Within transition-state theory on optB88-vdW//r2SCAN+rVV10, the reaction Si(OH)(OtBu)3 → C12H27O4Si* + H* (by O-H scission; Si(OH)(OtBu)3 = tris(tert-butoxy)(hydroxy)silane) at a full inhibitor layer of (dimethylamino)trimethylsilane (bound by SiMe3(NMe2) + H* → SiC3H9* + C2H7N; 2.8 per nm²), less one molecule per cell, on amorphous SiO2 with 4.1 OH per nm² (1.45 nm² cell, gas at 10 Pa) (remark: not checked against measurements; one patch of a glass that a learned potential made; the slab has a lower form; with estimated vibrations) is found to have a base-10 logarithm of the per-site net rate in s⁻¹ at 150 °C, assuming no competing reactions of -8.9, a base-10 logarithm of the per-site net rate in s⁻¹ at 250 °C, assuming no competing reactions of -7.9 and a base-10 logarithm of the per-site net rate in s⁻¹ at 350 °C, assuming no competing reactions of -7.5. The reaction [C5H8N]* + Ru(EtCp)2 → EtCp* + [C5H8N]Ru(EtCp)* (Ru(EtCp)2 = bis(ethylcyclopentadienyl)ruthenium) at a full inhibitor layer of pentanenitrile (bound by BuCN → C5H8N* + ½ H2; 2.8 per nm²), less one molecule per cell, on pristine TiN(100) (1.78 nm² cell, gas at 10 Pa) was studied in transition-state theory on optB88-vdW//r2SCAN+rVV10 (remark: not checked against measurements; from a constrained structure, not a true saddle; its electronic state is in doubt; the constraint may raise the top; with estimated vibrations), where its base-10 logarithm of the per-site net rate in s⁻¹ at 150 °C, assuming no competing reactions equals -21.1, its base-10 logarithm of the per-site net rate in s⁻¹ at 250 °C, assuming no competing reactions equals -14.7 and its base-10 logarithm of the per-site net rate in s⁻¹ at 350 °C, assuming no competing reactions equals -12.3. The reaction MeSO3H → CH3O3S* + H* (by C-H scission; MeSO3H = methanesulfonic acid) on bare Ru(0001) slab (1.01 nm² cell, gas at 10 Pa) was studied in transition-state theory on rev-vdW-DF2//r2SCAN+rVV10 (remark: this method missed its lab check on sticking probabilities; a lower, reacted state exists; assumes that the H is carried off; with estimated vibrations), where its base-10 logarithm of the per-site net rate in s⁻¹ at 150 °C, assuming no competing reactions equals 3.5, its base-10 logarithm of the per-site net rate in s⁻¹ at 250 °C, assuming no competing reactions equals 2.8, its base-10 logarithm of the per-site net rate in s⁻¹ at 350 °C, assuming no competing reactions equals 2.3 and its base-10 logarithm of the per-site net rate in s⁻¹ at 450 °C, assuming no competing reactions equals 2.0. Within transition-state theory on r2SCAN+rVV10, the reaction O-[C3H9Si]* + Hf(NMe2)4 → O-Hf(NMe2)3* + [C3H9Si]NMe2 (Hf(NMe2)4 = tetrakis(dimethylamido)hafnium) at a full inhibitor layer of (dimethylamino)trimethylsilane (bound by SiMe3(NMe2) → SiC3H9* + C2H6N*; 1.1 per nm²) on (2×1)-O/Mo(110) with 1/2 ML of O at 3-fold sites (1.82 nm² cell, gas at 10 Pa) (remark: not checked against measurements; from a constrained structure, not a true saddle; other bonds change too; the top is only an upper limit; the top may be a constrained point on the way into the layer; with estimated vibrations) is found to have a base-10 logarithm of the per-site net rate in s⁻¹ at 150 °C, assuming no competing reactions of -20.1, a base-10 logarithm of the per-site net rate in s⁻¹ at 250 °C, assuming no competing reactions of -17.7 and a base-10 logarithm of the per-site net rate in s⁻¹ at 350 °C, assuming no competing reactions of -16.0. The reaction Ru(chd)(CO)2* + H2 → RuH(chd)(CO)2* + H* (with that H on an atom that held the fragment) on amorphous MoO3 with 4.1 OH per nm² (a model of molybdenum's native oxide), carrying the product of Ru(chd)(CO)3 → Ru(chd)(CO)2* + CO (1.46 nm² cell, gas at 10 Pa) was studied in transition-state theory on optB88-vdW//r2SCAN+rVV10 (remark: not checked against measurements; a spin crossing wasn't calculated; one patch of a glass that a learned potential made; the precursor's own reaction is doubtful; the product can fall back, so it assumes a further step that takes 1 s), where its base-10 logarithm of the per-site net rate in s⁻¹ at 150 °C, assuming no competing reactions equals -7.3, its base-10 logarithm of the per-site net rate in s⁻¹ at 250 °C, assuming no competing reactions equals -7.3, its base-10 logarithm of the per-site net rate in s⁻¹ at 350 °C, assuming no competing reactions equals -7.7 and its base-10 logarithm of the per-site net rate in s⁻¹ at 450 °C, assuming no competing reactions equals -8.0. Within transition-state theory on HSE06-D3(BJ)//r2SCAN+rVV10, the reaction Ge2H6 → Ge2H5* + H* (with the H going to the surface's O) on non-crystalline HfO2 with 6.7 surface OH groups per square nanometer (1.19 nm² cell, gas at 10 Pa) (remark: r2SCAN+rVV10 missed its lab check on sticking probabilities; one patch of a glass that a learned potential made; other bonds change too; the product can fall back, so it assumes a further step that takes 1 s; with estimated vibrations) is found to have a base-10 logarithm of the per-site net rate in s⁻¹ at 150 °C, assuming no competing reactions of -7.1, a base-10 logarithm of the per-site net rate in s⁻¹ at 250 °C, assuming no competing reactions of -8.2, a base-10 logarithm of the per-site net rate in s⁻¹ at 350 °C, assuming no competing reactions of -9.0 and a base-10 logarithm of the per-site net rate in s⁻¹ at 450 °C, assuming no competing reactions of -9.6. The reaction Mo(CO)2(NO)* + H2 → MoH(CO)2(NO)* + H* (with that H on an atom that held the fragment) on β-Si3N4(0001) with 6.0 OH and 6.0 NH per nm², carrying the product of O-H* + Mo(MeCp)(CO)2(NO) → O-Mo(CO)2(NO)* + MeCpH (1.50 nm² cell, gas at 10 Pa) was studied in transition-state theory on ωB97M-V//r2SCAN+rVV10 (remark: not checked against measurements; the precursor's own reaction is doubtful; the product can fall back, so it assumes a further step that takes 1 s; the slab has a lower form; with estimated vibrations), where its base-10 logarithm of the per-site net rate in s⁻¹ at 150 °C, assuming no competing reactions equals -17.4, its base-10 logarithm of the per-site net rate in s⁻¹ at 250 °C, assuming no competing reactions equals -16.0, its base-10 logarithm of the per-site net rate in s⁻¹ at 350 °C, assuming no competing reactions equals -15.1 and its base-10 logarithm of the per-site net rate in s⁻¹ at 450 °C, assuming no competing reactions equals -14.4. The reaction Si-H* + Hf(NEtMe)4 → Si-NEtMe* + HfH(NEtMe)3 (Hf(NEtMe)4 = tetrakis(ethylmethylamido)hafnium) on 4H-SiC(0001), with one H on each top Si atom (1.56 nm² cell, gas at 10 Pa) was studied in transition-state theory on ωB97M-V//r2SCAN+rVV10 (remark: r2SCAN+rVV10 missed its lab check on sticking probabilities; a lower path may exist; on the hexagonally stacked one of this polytype's two terraces; with estimated vibrations), where its base-10 logarithm of the per-site net rate in s⁻¹ at 150 °C, assuming no competing reactions equals -27.4, its base-10 logarithm of the per-site net rate in s⁻¹ at 250 °C, assuming no competing reactions equals -23.1, its base-10 logarithm of the per-site net rate in s⁻¹ at 350 °C, assuming no competing reactions equals -20.2 and its base-10 logarithm of the per-site net rate in s⁻¹ at 450 °C, assuming no competing reactions equals -18.0. The reaction Ge-H* + SiH3Cl → Ge-Cl* + SiH4 on Si0.5Ge0.5(100)-(2×1) slab with one H adsorbed on each atom of the surface dimers (1.22 nm² cell, gas at 10 Pa) was studied in transition-state theory on optB88-vdW//r2SCAN+rVV10 (remark: r2SCAN+rVV10 missed its lab check on sticking probabilities; one random arrangement of the alloy), where its base-10 logarithm of the per-site net rate in s⁻¹ at 150 °C, assuming no competing reactions equals -12.0, its base-10 logarithm of the per-site net rate in s⁻¹ at 250 °C, assuming no competing reactions equals -9.4, its base-10 logarithm of the per-site net rate in s⁻¹ at 350 °C, assuming no competing reactions equals -7.7 and its base-10 logarithm of the per-site net rate in s⁻¹ at 450 °C, assuming no competing reactions equals -6.4. Within transition-state theory on r2SCAN+rVV10, the reaction Mo(PhEt)2 → Mo(PhEt)* + PhEt (Mo(PhEt)2 = bis(ethylbenzene)molybdenum) on bare noncrystalline Al2O3 (1.11 nm² cell, gas at 10 Pa) (remark: this method missed its lab check on sticking probabilities; a lower path may exist; crowded by its periodic images; from a constrained structure, not a true saddle; includes a rearrangement of the surface; one patch of a glass that a learned potential made; with estimated vibrations) is found to have a base-10 logarithm of the per-site net rate in s⁻¹ at 150 °C, assuming no competing reactions of -5.2, a base-10 logarithm of the per-site net rate in s⁻¹ at 250 °C, assuming no competing reactions of -2.3, a base-10 logarithm of the per-site net rate in s⁻¹ at 350 °C, assuming no competing reactions of -2.2 and a base-10 logarithm of the per-site net rate in s⁻¹ at 450 °C, assuming no competing reactions of -2.5. The reaction O-[C3H9Si]* + HfCl4 → O-HfCl3* + [C3H9Si]Cl at a full inhibitor layer of (dimethylamino)trimethylsilane (bound by SiMe3(NMe2) + H* → SiC3H9* + C2H7N; 2.3 per nm²) on hydroxylated rutile SnO2(110), with 4.7 terminal OH and 4.7 bridging OH per nm² (1.29 nm² cell, gas at 10 Pa) was studied in transition-state theory on rev-vdW-DF2//r2SCAN+rVV10 (remark: not checked against measurements; from a constrained structure, not a true saddle; sensitive to the slab's thickness; the top may be a constrained point on the way into the layer; with estimated vibrations), where its base-10 logarithm of the per-site net rate in s⁻¹ at 150 °C, assuming no competing reactions equals -16.2, its base-10 logarithm of the per-site net rate in s⁻¹ at 250 °C, assuming no competing reactions equals -13.3 and its base-10 logarithm of the per-site net rate in s⁻¹ at 350 °C, assuming no competing reactions equals -11.3. Within transition-state theory on optB88-vdW//r2SCAN+rVV10, the reaction C6H13S* → C6H13* + S* at a full inhibitor layer of hexanethiol (bound by HexSH → C6H13S* + ½ H2; 6.1 per nm²) on bare Cu(111) slab (1.48 nm² cell) (remark: r2SCAN+rVV10 missed its lab check on layers' densities and losses; the product can fall back, so it assumes a further step that takes 1 s; the products may lie far above their lowest places; with estimated vibrations) is found to have a base-10 logarithm of the per-site net rate in s⁻¹ at 150 °C, assuming no competing reactions of -14.6. Within transition-state theory on rev-vdW-DF2//r2SCAN+rVV10, the reaction butanal → butanal* (bound by its C and its O, with one of the surface's OH pulled off it and onto the C) on Cu2O(100) with 5.6 bridging OH per nm² (a model of copper's native oxide) (1.43 nm² cell, gas at 10 Pa) (remark: this method missed its lab check on sticking probabilities; the product can fall back, so it assumes a further step that takes 1 s) is found to have a base-10 logarithm of the per-site net rate in s⁻¹ at 150 °C, assuming no competing reactions of -7.3, a base-10 logarithm of the per-site net rate in s⁻¹ at 250 °C, assuming no competing reactions of -8.7, a base-10 logarithm of the per-site net rate in s⁻¹ at 350 °C, assuming no competing reactions of -9.6 and a base-10 logarithm of the per-site net rate in s⁻¹ at 450 °C, assuming no competing reactions of -10.3. Within transition-state theory on r2SCAN+rVV10, the reaction Mo(PhEt)2 → C16H19Mo* + H* (by C-H scission; Mo(PhEt)2 = bis(ethylbenzene)molybdenum) on bare Co(0001) slab (1.47 nm² cell, gas at 10 Pa) (remark: this method missed its lab check on sticking probabilities; a higher saddle may lie on the way; a lower path may exist; a structure isn't fully relaxed; the adsorbed molecule has a nearly broken bond; with estimated vibrations) is found to have a base-10 logarithm of the per-site net rate in s⁻¹ at 150 °C, assuming no competing reactions of 4.2, a base-10 logarithm of the per-site net rate in s⁻¹ at 250 °C, assuming no competing reactions of 4.1, a base-10 logarithm of the per-site net rate in s⁻¹ at 350 °C, assuming no competing reactions of 4.1 and a base-10 logarithm of the per-site net rate in s⁻¹ at 450 °C, assuming no competing reactions of 4.0. Within transition-state theory on rev-vdW-DF2//r2SCAN+rVV10, the reaction [C6H5N]H* + Ru(EtCp)2 → [C6H5N]Ru(EtCp)* + EtCpH (Ru(EtCp)2 = bis(ethylcyclopentadienyl)ruthenium) at a full inhibitor layer of aniline (bound by aniline + OH* → C6H6N* + H2O; 4.9 per nm²), less one molecule per cell, on hydroxylated wz-ZnO(0001) slab with a bridging OH surface density of 5.6 nm⁻² (1.44 nm² cell, gas at 10 Pa) (remark: not checked against measurements; from a constrained structure, not a true saddle; the final products' energy is unknown; the polar slab has an unscreened field; with estimated vibrations) is found to have a base-10 logarithm of the per-site net rate in s⁻¹ at 150 °C, assuming no competing reactions of -69.3, a base-10 logarithm of the per-site net rate in s⁻¹ at 250 °C, assuming no competing reactions of -56.2 and a base-10 logarithm of the per-site net rate in s⁻¹ at 350 °C, assuming no competing reactions of -47.3. The reaction [C4H9S]* + Ru(EtCp)2 → EtCp* + [C4H9S]Ru(EtCp) (Ru(EtCp)2 = bis(ethylcyclopentadienyl)ruthenium) at a full inhibitor layer of butanethiol (bound by BuSH + OH* → C4H9S* + H2O; 3.8 per nm²) on disordered RuO2/Ru(0001) with 3.8 OH nm⁻², a stand-in for ruthenium's native oxide (1.57 nm² cell, gas at 10 Pa) was studied in transition-state theory on r2SCAN+rVV10 (remark: not checked against measurements; no saddle was found; one patch of a glass that a learned potential made; the products lie above the transition state; with estimated vibrations), where its base-10 logarithm of the per-site net rate in s⁻¹ at 150 °C, assuming no competing reactions equals -35.8, its base-10 logarithm of the per-site net rate in s⁻¹ at 250 °C, assuming no competing reactions equals -28.1 and its base-10 logarithm of the per-site net rate in s⁻¹ at 350 °C, assuming no competing reactions equals -22.9.